Calculated properties

Pd, neutral Vac_{Pd}, relative to the pure elements, supercell of 27 atoms by DFT-PBEsol => formation energy E_f 1.55 eV; vs experiment: Pd (fcc, Fm-3m): vacancy formation energy 1.85 eV
W3MoSi8 (Cmmm), neutral W vacancy (site 2 of 2), 36-atom cell, from the pure elements by DFT-r2SCAN => formation energy E_f 3.42 eV